Bi₂Ti₃ScP₂ (P6̄m2, No. 187), P3m1-ordered, unlike-pair fraction 28%; PBEsol; shear modulus (Hill average): 46.99 GPa; Young's modulus (Hill average): 122.4 GPa; highest zone-centre vibration of the computed cell: 420.2 cm⁻¹; Poisson's ratio (Hill average): 0.302; longitudinal speed of sound in a polycrystal: 4.774 km/s; transverse speed of sound in a polycrystal: 2.540 km/s
PdS₅ (C2/m, No. 12); PBEsol; shear modulus (Hill average): 20.72 GPa; Young's modulus (Hill average): 51.58 GPa; Poisson's ratio (Hill average): 0.245; longitudinal speed of sound in a polycrystal: 3.972 km/s; transverse speed of sound in a polycrystal: 2.310 km/s
Zn₅ZrSc₄ (P4/mmm, No. 123); PET-OMAD-S (machine-learned potential); shear modulus (Hill average): 40.57 GPa; Young's modulus (Hill average): 104.3 GPa; elastic constant C11: 107.5 GPa; elastic constant C12: 65.81 GPa; elastic constant C13: 68.51 GPa; elastic constant C33: 108.1 GPa
YCaSe₂ (Fd3̄m, No. 227); PET-OMat-S (machine-learned potential); shear modulus (Hill average): 34.58 GPa; Young's modulus (Hill average): 86.70 GPa; highest zone-centre vibration of the computed cell: 205.8 cm⁻¹; energy relative to the P4/mmm order: -3.665 meV/atom; Poisson's ratio (Hill average): 0.254; longitudinal speed of sound in a polycrystal: 4.688 km/s
HgCu₂GeSe₂Te₂ (C2, No. 5); PET-MAD-S 1.6 (machine-learned potential); shear modulus (Hill average): 20.84 GPa; Young's modulus (Hill average): 55.31 GPa; highest zone-centre vibration of the computed cell: 241.0 cm⁻¹; energy relative to the Fmm2 order: 1.647 meV/atom; Poisson's ratio (Hill average): 0.327; longitudinal speed of sound in a polycrystal: 3.534 km/s
Y2SbO2 (I4/mmm); SevenNet-l3i5 (machine-learned potential); shear modulus (Hill average): 24.64 GPa; Young's modulus (Hill average): 66.66 GPa; elastic constant C11: 129.5 GPa; elastic constant C12: 89.12 GPa; elastic constant C13: 36.06 GPa; elastic constant C33: 113.5 GPa
Cu₅Ta₄ (I4/mmm, No. 139); PET-OMat-S (machine-learned potential); shear modulus (Hill average): 45.11 GPa; Young's modulus (Hill average): 123.3 GPa; elastic constant C11: 185.4 GPa; elastic constant C12: 115.9 GPa; elastic constant C13: 155.4 GPa; elastic constant C33: 203.2 GPa
Co₂PdFe₄Mn (Pmmm, No. 47); MACE-MPA-0 (machine-learned potential); shear modulus (Hill average): 63.32 GPa; Young's modulus (Hill average): 168.2 GPa; Poisson's ratio (Hill average): 0.328; longitudinal speed of sound in a polycrystal: 5.418 km/s; transverse speed of sound in a polycrystal: 2.739 km/s; elastic Debye temperature: 395.4 K
Ca2Co3PdGe2P2 (C2); PET-OMat-S (machine-learned potential); shear modulus (Hill average): 51.79 GPa; Young's modulus (Hill average): 131.0 GPa; Poisson's ratio (Hill average): 0.265; longitudinal speed of sound in a polycrystal: 5.223 km/s; transverse speed of sound in a polycrystal: 2.954 km/s; elastic Debye temperature: 388.4 K
Hg₃CdS₄ (R3m, No. 160); PET-MAD-S 1.6+D3(BJ) (machine-learned potential); shear modulus (Hill average): 10.94 GPa; Young's modulus (Hill average): 30.89 GPa; elastic constant C11: 78.49 GPa; elastic constant C12: 51.30 GPa; elastic constant C13: 45.32 GPa; elastic constant C33: 82.19 GPa
Cd₃MgSe₂Te₂ (P3m1, No. 156); PET-OMat-S (machine-learned potential); shear modulus (Hill average): 13.77 GPa; Young's modulus (Hill average): 36.98 GPa; elastic constant C11: 58.66 GPa; elastic constant C12: 32.15 GPa; elastic constant C13: 26.04 GPa; elastic constant C33: 66.22 GPa
PdSr₃Ca (I4mm, No. 107); PET-MAD-S 1.6 (machine-learned potential); shear modulus (Hill average): 9.60 GPa; Young's modulus (Hill average): 24.01 GPa; elastic constant C11: 36.95 GPa; elastic constant C12: 10.34 GPa; elastic constant C13: 8.65 GPa; elastic constant C33: 21.01 GPa
Co2PdNi4 (I4mm); EAM (force field); shear modulus (Hill average): 66.97 GPa; Young's modulus (Hill average): 177.5 GPa; elastic constant C11: 282.2 GPa; elastic constant C12: 85.96 GPa; elastic constant C13: 146.4 GPa; elastic constant C33: 204.3 GPa
TaBiO₄ (P2/c, No. 13); SevenNet-l3i5+D3(BJ) (machine-learned potential); shear modulus (Hill average): 54.06 GPa; Young's modulus (Hill average): 139.2 GPa; Poisson's ratio (Hill average): 0.287; longitudinal speed of sound in a polycrystal: 4.405 km/s; transverse speed of sound in a polycrystal: 2.406 km/s; elastic Debye temperature: 335.9 K
Co₄TaCa₂Si₃ (P4̄m2, No. 115); SevenNet-0 (machine-learned potential); shear modulus (Hill average): 40.73 GPa; Young's modulus (Hill average): 110.0 GPa; elastic constant C11: 171.6 GPa; elastic constant C12: 105.1 GPa; elastic constant C13: 101.8 GPa; elastic constant C33: 146.7 GPa
YbLiSi (P6̄m2, No. 187); MACE-MPA-0 (machine-learned potential); shear modulus (Hill average): 24.69 GPa; Young's modulus (Hill average): 59.36 GPa; elastic constant C11: 75.41 GPa; elastic constant C12: 26.60 GPa; elastic constant C13: 7.37 GPa; elastic constant C33: 68.49 GPa